1. tetragonal Ni5PtRh2 (space group I4/mmm): MACE-MPA-0 (machine-learned potential) (remark: doubtful: the cell and its end members may not have kept one structure) energy relative to the composition-weighted average of Ni3Rh and Pt3Rh in their Pm-3m forms -14.80 meV atom⁻¹